Computed values

Crystal	Symmetry	Method	Remark	Cu$_{2}$AgSn–Au$_{2}$AgSn mixing energy (Fm-3m endmembers as reference) [meV per atom]
Sn$_{4}$Ag$_{4}$AuCu$_{7}$	P-43m	PBEsol	doubtful: the cell and its end members may not have kept one structure	11.60